According to HSE06, Na5AcO4 (space group C2/m, no. 12) has a calculated energy band gap of 3.53 eV. At the HSE06 level, NaLi4Pa3Se8 (space group R-3m, no. 166) shows a calculated energy band gap of 0.00 eV. According to HSE06, CrSbSe (space group P21/c) has a calculated energy band gap of 0.64 eV. According to HSE06, RbNpAu2Sb2 (space group P-3m1, no. 164) has a calculated energy band gap of 0.00 eV. At the HSE06 level, SrGeN2 (space group P2_1/c, no. 14) shows a calculated energy band gap of 3.94 eV. At the HSE06 level, AcHg2F8 (space group I422) shows a calculated energy band gap of 0.00 eV. According to r2SCAN, ordered ScGa0.2Al0.8 (space group P4/mmm, no. 123) has a calculated energy band gap of 0.00 eV. At the r2SCAN level, CaAu8Ga2 (space group C2/m, no. 12) shows a calculated energy band gap of 0.00 eV. According to HSE06, Na5Cr(PO4)2F2 (space group P-3, no. 147) has a calculated energy band gap of 5.25 eV. According to r2SCAN, RbNa2AlH6 (space group R3, no. 146) has a calculated energy band gap of 3.16 eV. According to HSE06, NaLiHgTe2 (space group C2/m) has a calculated energy band gap of 1.27 eV. At the r2SCAN level, BaLaPd2Zn2 (space group P-3m1) shows a calculated energy band gap of 0.00 eV. At the r2SCAN level, Y4RhSb (space group C2/c) shows a calculated energy band gap of 0.00 eV. According to HSE06, CaNbWO6 (space group Pc) has a calculated energy band gap of 0.93 eV. At the HSE06 level, NaTlB2Br8 (space group R-3) shows a calculated energy band gap of 5.53 eV. According to r²SCAN+rVV10, Rb6Au2OCl2 (space group C2/m) has a calculated energy band gap of 1.50 eV.